Within r2SCAN, Si on C's site at the perfect 60° dislocation in C (space group Fd-3m) (Burgers vector 1/2⟨110⟩, line along ⟨110⟩, glide plane (111), core structure: glide set, with a 5/7 ring and its core atoms paired along the line, one defect per 10.1 Å of line) is found to have a nearest-neighbor distance of Si at the dislocation core, charge state 0 of 1.76 angstrom, a Löwdin atomic charge of Si at the dislocation core (defect charge state 0) of 1.15 e, a distance r from the core center, most stable site, charge state 0 of 1.7 angstrom and an excess Voronoi volume of its most stable site in the clean dislocation core, for charge state 0 of 23.7 %.
the protonolysis reaction HfH₂Cl₂(g) + H₂(g) → HfH₃Cl(g) + HCl(g) was studied in PW6B95-D3(BJ)//ωB97X-D3(BJ) (remark: the same calculation in ωB97M-V missed its lab check on transition metals' reaction enthalpies), where its reaction enthalpy ΔHr (298 K) equals 210.3 kJ/mol.
Within PBEsol on HSE06 geometries, Be on Si's site next to Sc on Si's site in 4H-SiC (space group P63mc) (4H polytype, charge -2, spin 1/2, on the hexagonal site of Si and the quasi-cubic site of Si, about Cs symmetry, nucleus: Si with 4 C at 1.86 to 1.89 Å, 4.5 Å from the atom with the most spin, mean of 2 alike) (remark: the isotropic part lacks core polarization) is found to have an isotropic HFCC of ²⁹Si of -7.77 MHz and a ²⁹Si dipolar hyperfine coupling T (A∥ = a_iso + 2T) of -1.70 MHz.
Within PBEsol ΔSCF on r2SCAN+rVV10 geometries, a Zr atom (in C3H9NOZr; bonded to N and O, and to 3 O of the surface) of the adsorbed product of the step (O)2Zr(NEtMe)2* + H2O → (O)2Zr(NEtMe)(OH)* + HNEtMe (earlier: Zr(NEtMe)4 binds at O-H and loses NEtMe as HNEtMe, then the grafted group loses NEtMe as HNEtMe to another O-H) on hydroxylated monoclinic ZrO₂(1̄11) surface (4.5 bridging OH/nm²) (surface coverage 0.75 nm⁻²) (remark: its lab check passed, but had no case like this; the product may have lower forms; less sure for a transition metal in a compound) is found to have a Zr 3d5/2 binding energy shift relative to the substrate peak of -0.65 eV.